Within r²SCAN+rVV10, a surface N atom (bonded to 3 Ti, and to W of the adsorbate; 0.3 Å above the adsorbate-free surface's top heavy atom) beside the adsorbed product of the step N-H* + WF6 → N-WF5* + HF on NH/TiN(111) (1 ML, bulk-continuation N sites) (adsorbed at a surface density of 1.08 × 10¹⁴ per cm²) (remark: an idealized termination; the product may have lower forms) is found to have a bond length N-Ti of 2.20 Å and a bond length N-W (to the adsorbate) of 1.87 Å. Within r2SCAN meta-GGA, N on O's site next to Ti on In's site in bixbyite In2O3 (Ia-3) (charge 0, C1 symmetry) (remark: the structure may be metastable in r2SCAN) is found to have a bond length N-Ti (at the defect) of 1.851 Å and a net spin moment of 0 μB.